DFT results

According to WC, Li2TlICl2 (I-42m) has a mean electron mass of 0.45 m_e.

According to r2SCAN, ScAsTe (Pnma, #62) (remark: doubtful: the gap is so narrow that the bands may be inverted) has a mean electron mass of 0.19 m_e.